compound  symmetry  system  functional  remark  result
Si dangling bond (backed by three O) with added SH near the interface of nitrided SiO2 on Si(001)  -  5.9 Å into the amorphous SiO2 from interface 1  r2SCAN  one site in one model; this method missed its lab check  S-H bond length, charge state 0 1.335 Å; harmonic S-H stretch frequency at charge 0 2735 cm-1; fundamental S-H stretch frequency (anharmonic), charge state 0 2639 cm-1; harmonic ν̃(S–D) for defect charge 0 1964 cm-1; S-D stretch frequency including anharmonicity, defect charge 0 1914 cm-1
reaction SiH2Cl2* → SiH2Cl* + Cl* on Si-terminated CoSi2(111) precovered with 2.7 Me-amd per nm²  -  1.49 nm² cell, Me-amd: N,N'-dimethylacetamidinate  optB88-vdW//rev-vdW-DF2  the same calculation in rev-vdW-DF2 missed its lab check on clean surfaces' barriers; the layer has a lower arrangement that the search missed; the barrier may be too low, as DFT didn't follow the whole path  forward activation barrier from the adsorbed reactant 0.20 eV
amorphous Ga-Zn mixed oxide with a molar Ga-to-Zn ratio of 5:1  -  O atom (of a hydroxyl; neighbours Ga at 1.89 Å (which has 4 O), Zn at 2.02 Å (4 O), Zn at 2.20 Å (5 O); H at 1.007 Å; 1.01 Å from the defect) at interstitial H (charge +1; as a hydroxyl; nearest metals Ga at 2.4 Å, Zn at 2.5 Å, Zn at 2.5 Å, Ga at 2.6 Å and Ga at 2.8 Å)  LAK ΔSCF on r2SCAN geometries  a learned potential made the glass; without the cell's charged background, about 0.2 eV higher per unit of positive charge  O 1s chemical shift in binding energy, referenced to the average of all O sites in the defect-free film 1.29 eV
InGaZnO₄ (amorphous, low density, 4.75 g/cm³)  -  O atom (bonded to 2 In and 1 Ga; to 2 In, 1 Ga and 1 Zn without the defect; 3.18 Å from the defect) at an O vacancy holding two H (charge 0; as two H on metals; the missing O was bonded to 1 In and 3 Zn; nearest metals Zn at 1.8 Å, In at 1.9 Å, Zn at 2.0 Å, Zn at 3.2 Å and Zn at 3.2 Å)  HSE06 on r2SCAN geometries  such values missed their lab check; a learned potential made the glass; includes a lasting rearrangement of the glass  nuclear quadrupole coupling constant C_Q of ¹⁷O 5.19 MHz
V_O near the interface of HfO₂/SiO₂ on Si₀.₇₅Ge₀.₂₅(001) pseudomorphically strained to Si  -  0.7 Å into the amorphous SiO2 from interface 1, the upper (001) face of Si0.75Ge0.25 against SiO2, total charge 0, reaction: Si-Si + H2O → Si-OH + H-Si  RPBE  one path at one site in one model; not checked against measurements  ΔEIS vs. neutral site + H₂O(g) 0.45 eV; ETS relative to neutral site + H₂O(g) 1.00 eV; energy change from the isolated neutral site and gaseous H₂O to the final state -0.93 eV
BN  F-43m  Si on B's site next to a vacancy of N, charge +1, spin 1/2, about Cs symmetry  r2SCAN on HSE06 geometries  -  net spin magnetization summed over all B sites 0.65 electrons; net spin magnetization summed over all N sites 0.19 electrons; net spin magnetization summed over all Si sites 0.16 electrons
the reaction CH3CH2I* → CH3CHI* + H* on Ir(111) precovered with 3.1 acac per nm²  -  1.61 nm² cell, acac: acetylacetonate  harmonic transition-state theory on r2SCAN+rVV10//rev-vdW-DF2  the same calculation in rev-vdW-DF2 missed its lab check on clean surfaces' barriers; the layer has a lower arrangement that the search missed; the layer rearranges into a higher form than its reference, and a lower one may exist; the search may have missed a lower arrangement of the layer  log10(k1/s⁻¹), forward step, T = 200 °C -6.6; log10(k1/s⁻¹), forward step, T = 300 °C -3.4; log10(k1/s⁻¹), forward step, T = 400 °C -1.2; log10(reaction probability per collision from the gas) at 300 °C, site blocking by the layer ignored -16.5
gas-phase dissociation PH(NEtMe)2 → PH(NEtMe) + NEtMe  -  -  PBE0-D3(BJ)//ωB97X-D3(BJ)  not checked against measurements  BDE at 0 K 2.69 eV